DFT results

Cu₄Cd₂SnSiS₂Se₆ (Cm) (uniaxial strain ε = +1% along [001]) was studied in DFT-HSE06, where its volume per atom equals 23.0 Å3/atom.
SnIr₃O₈ (Immm) was studied in DFT (LDA) (remark: doubtful: it includes the strain energy of another functional's geometry), where its heat of formation equals -1.36 eV/atom.
Within rev-vdW-DF2, TeS₂ (R-3m) is found to have a volume per atom of 24.8 Å3/atom.
NO₂ (P2₁/c) was studied in r2SCAN+rVV10 (remark: doubtful), where its directionally averaged hole effective mass (harmonic mean) equals 1.261 m_0.
ZrPd₂Ge₃ (I4/mmm) was studied in PET-OMat-S (machine-learned potential), where its heat of formation equals -0.44 eV/atom.
Within WC, NaBaHgBi (F-43m) ((111) in-plane biaxial strain of +1.5%) (remark: doubtful) is found to have a directionally averaged hole effective mass (harmonic mean) of 0.210 m_0.
Hg₃Sn₂Se₅ (I4/mmm) (using the Pb₃Sn₂Se₅ cell parameters) was studied in DFT-r2SCAN, where its mean nearest-neighbour distance equals 2.906 angstrom and its average of the 6 shortest interatomic distances from the Hg site equals 3.046 angstrom.
Within DFT-r2SCAN, Ga7N5P2 (I-4m2) (-2% uniaxial strain along [001]) (remark: doubtful: the gap is so narrow that the bands may be crossed or inverted) is found to have a calculated direct band gap of 0.159 eV.
chalcopyrite AgAlSe₂ (uniaxial strain ε = +1% along [001]) was studied in MS0, where its energy at which optical absorption first reaches 10 per micrometre equals 3.255 eV, its optical reflectivity at a wavelength of 589 nm equals 21.65 %, its refractive index at 589 nm equals 2.734, its k at 589 nm equals 0.118, its refractive index at 193 nm equals 2.546 and its k at 193 nm equals 1.520. In the lab, unstrained AgAlSe2 (chalcopyrite, I-42d) shows a refractive index of 2.47.
UNi₂Ge₂ (I4/mmm) ((100) in-plane biaxial strain of +3%) was studied in SCAN+rVV10, where its net magnetic moment μ equals 0.00 μ_B/atom.
NaIn3As2Se2 (P-4m2) was studied in DFT-PBEsol, where its G_VRH equals 12.23 GPa, its Hill Young's modulus EH equals 33.28 GPa, its stiffness matrix element C11 equals 74.33 GPa, its stiffness matrix element C12 equals 16.52 GPa and its stiffness matrix element C13 equals 30.34 GPa.
Within v2-sregTM, CoPd₄Zn (P4/mmm) is found to have an electronic density of states near the Fermi level (within about 0.2 eV) of 0.662 states/eV per atom, a spin polarization around the Fermi energy of -46.79 % and a maximum local spin moment of 2.078 μ_B.
TaPt₂Ni (I-4m2) was studied in rev-vdW-DF2, where its heat of formation equals -0.61 eV/atom.
WRu₅Al₄ (P4/mmm) was studied in DFT-r2SCAN, where its mass density equals 9.722 g/cm^3, its mean nearest-neighbour distance equals 2.587 angstrom, its lattice parameter a equals 3.002 angstrom, its unit cell dimension c equals 15.11 angstrom and its average of the 8 shortest interatomic distances from the W site equals 2.645 angstrom.
Within DFT (LDA), Sc₃CoPt₂ (P4/mmm) (pressure: 8 GPa) (remark: doubtful) is found to have a maximum local spin moment of 0.000 μ_B.
Within DFT-r2SCAN, LuSF (R-3m) (applied [0001]–[11-20] shear of +2.25%) is found to have a static k value of 13.6.